Simulation summary

1. chalcopyrite ZnGeAs2, temp. 600 K: DFT (r2SCAN) phonon frequency at which cumulative κ_lat reaches 50% of the total 46 cm-1, phonon frequency at which cumulative κ_lat reaches 90% of the total 113 cm-1